Computed values

## Ga1.958Dy0.042O3 (space group C2/m), random alloy
r2SCAN meta-GGA results
heat of mixing: 6.6 meV atom⁻¹
alloy interaction parameter: 0.808 eV per shared site
ρ_calc: 5.99 g/cc
excess volume relative to Vegard's law: 0.4 %

## La2NiPt0.75Mn0.25O6 (space group P21/c), disordered solid solution
r²SCAN+U results
heat of mixing: 3.8 meV atom⁻¹
alloy interaction parameter: 0.200 eV per shared site
net magnetic spin moment μ_spin: 0.28 Bohr magnetons per atom
ρ_calc: 8.00 g/cc
excess volume relative to Vegard's law: 0.1 %

## (SbxCr1−x)2S3 (x = 0.625) (space group P1), disordered solid solution
r²SCAN+rVV10 results
remark: The cell didn't keep the structure that is given, since its atoms moved up to 1.1 Å from their sites, so its values are those of a distorted form
heat of mixing: 37.8 meV atom⁻¹
alloy interaction parameter: 0.403 eV per shared site
net magnetic spin moment μ_spin: 0.45 Bohr magnetons per atom
ρ_calc: 4.30 g/cc
excess volume relative to Vegard's law: -1.7 %

## PbxGe1−xTe (x = 0.486) (space group Fm-3m), disordered solid solution
r²SCAN+rVV10 results
remark: The cell didn't keep the structure that is given, since the atoms of one kind of site moved 0.15 Å together, so its values are those of a distorted form
heat of mixing: 19.3 meV atom⁻¹
alloy interaction parameter: 0.155 eV per shared site
ρ_calc: 7.09 g/cc
excess volume relative to Vegard's law: 4.0 %

## CaxY1−xVO3 (x = 0.375) (space group Pnma), disordered solid solution
r²SCAN+U results
heat of mixing: -3.2 meV atom⁻¹
alloy interaction parameter: -0.068 eV per shared site
net magnetic spin moment μ_spin: 0.33 Bohr magnetons per atom
ρ_calc: 5.08 g/cc
excess volume relative to Vegard's law: -0.1 %

## Hf1.25Y3.75Ge4 (space group Pnma), disordered solid solution
r2SCAN meta-GGA results
remark: The cell didn't keep the structure that is given, since it was strained by 6%, so its values are those of a distorted form
heat of mixing: 40.0 meV atom⁻¹
alloy interaction parameter: 0.384 eV per shared site
net magnetic spin moment μ_spin: 0.00 Bohr magnetons per atom
ρ_calc: 6.90 g/cc
excess volume relative to Vegard's law: 0.0 %

## BaxCa1−xWO4 (x = 0.1) (space group I41/a), disordered solid solution
r2SCAN meta-GGA results
heat of mixing: 10.2 meV atom⁻¹
alloy interaction parameter: 0.678 eV per shared site
ρ_calc: 6.17 g/cc
excess volume relative to Vegard's law: 0.1 %

## CrxZr1−xB2 (x = 0.5) (space group P6/mmm), disordered solid solution
r2SCAN meta-GGA results
heat of mixing: 102.8 meV atom⁻¹
alloy interaction parameter: 1.234 eV per shared site
ρ_calc: 5.59 g/cc
excess volume relative to Vegard's law: 2.6 %

## (YxSc1−x)2O3 (x = 0.104) (space group Ia-3), disordered solid solution
r2SCAN meta-GGA results
heat of mixing: 12.4 meV atom⁻¹
alloy interaction parameter: 0.332 eV per shared site
ρ_calc: 4.01 g/cc
excess volume relative to Vegard's law: 0.0 %

## W1−xNbx (x = 0.25) (space group Im-3m), disordered solid solution
r2SCAN meta-GGA results
heat of mixing: -47.3 meV atom⁻¹
alloy interaction parameter: -0.252 eV per shared site
ρ_calc: 16.38 g/cc
excess volume relative to Vegard's law: -0.5 %

## GexV1−xS (x = 0.625) (space group Pnma), disordered solid solution
r²SCAN+rVV10 results
heat of mixing: 111.8 meV atom⁻¹
alloy interaction parameter: 0.954 eV per shared site
ρ_calc: 4.33 g/cc
excess volume relative to Vegard's law: -2.5 %

## V0.5Nb1.5B3 (space group Cmcm), random alloy
r2SCAN meta-GGA results
heat of mixing: 34.8 meV atom⁻¹
alloy interaction parameter: 0.465 eV per shared site
ρ_calc: 6.77 g/cc
excess volume relative to Vegard's law: 0.9 %